Simulation summary

* WSSe bilayer undergoing AbA BcB → AbA CaC interlayer sliding, layers Se-W-S (lower) and S-W-Se (upper) counted from the bottom, εxx = εyy = +4%, atomic planes listed from the bottom, A/B/C for anions and a/b/c for cations: DFT-LDA (remark: not checked against measurements) formation energy of a shear domain wall within the FK model 1.004 eV/nm, tensile domain wall energy (Frenkel-Kontorova model) 1.589 eV/nm, Frenkel–Kontorova soliton width for a tensile wall 5.25 nm